According to GGA-PBEsol, Cu3AlGa2O6 (C2/m) has an average nearest-neighbor distance around Ga (CN = 6) of 1.990 Å and an average nearest-neighbor distance around Al (CN = 6) of 1.917 Å.
According to GGA-PBEsol, Cu3Sc2GaO6 (C2/m) has an average nearest-neighbor distance around Ga (CN = 6) of 2.005 Å and an average nearest-neighbor distance around Sc (CN = 6) of 2.111 Å.